DFT results

M-dysprosium tantalate / Boltzmann equation in the hybrid HSE06 / wave-like tunneling fraction of κL at room temperature from the Boltzmann transport equation with HSE06: 6.65 % / max-to-min anisotropy ratio of the phonon thermal conductivity at room temperature from HSE06 BTE calculations: 1.60 / κL along the lowest-κL direction (HSE06, 300 K): 4.24 W m-1 K-1 / phonon ⟨Γ/ω⟩ at room temperature (HSE06, BTE): 2.20 % / average κL at room temperature (HSE06, BTE): 5.66 W m-1 K-1
ZnHf3N in Cmcm / PBEsol / phonon contribution to the resistivity at room temperature along the best-conducting axis: 26.67 μΩ-cm / resistivity anisotropy ρ_max/ρ_min: 4.77 / phonon contribution to the electrical resistivity at 77 K (Ziman formula): 8.75 μΩ-cm / phonon-limited (1/ρ)(dρ/dT) at room temperature: 0.363 % per K / τ_Drude(300 K): 7.8 fs / ħω_p (PBEsol): 3.55 eV
InZn2SbO6 in R3 / r2SCAN / calculated minimum vertical gap between the valence and conduction bands: 1.94 eV
Cd5Ag5Li2 in C2/m / r2SCAN / average volume per atom: 18 A^3/atom
TiPb3O5 in P21 / r2SCAN / lattice thermal conductivity along the a axis at room temperature from the Boltzmann transport equation with r2SCAN: 1.13 W m-1 K-1 / phonon thermal conductivity along b at room temperature from r²SCAN Boltzmann transport calculations: 0.88 W m-1 K-1 / lattice thermal conductivity along [001] at room temperature obtained by solving the BTE with r2SCAN force constants: 1.19 W m-1 K-1 / r2SCAN BTE mean free path Λ50 at 50% thermal conductivity accumulation at room temperature: 17.9 nm / lattice contribution to the thermal conductivity at room temperature (directional average, single isotope per element, r2SCAN + BTE): 1.07 W m-1 K-1 / four-phonon scattering fraction for heat-carrying modes at room temperature from the Boltzmann transport equation with r2SCAN: 15.2 %
Ga5CuSe8 in P-42m, (0 0 1) face / r2SCAN (remark: may be polar) / γ_surf: 0.4 J/m^2
InNbS2 in P-6m2 / r2SCAN+rVV10 / average volume per atom: 20 A^3/atom
TaScCa2O6 in P21/c / r2SCAN / B0: 169 GPa